DFT results

r2SCAN+rVV10 run on orthorhombic Pca2_1 Hf0.5Zr0.5O2 doped with Si on 3.12% of the cation sites, with uncompensated vacancies on 1.56% of the O sites, stress-free, one quasi-random Zr16Hf15SiO63 cell, uniform polarization reversal through the tetragonal structure finished: anion switching displacement relative to the cations (mean) = 0.522 Å, path-averaged effective charge of an anion = -2.01 e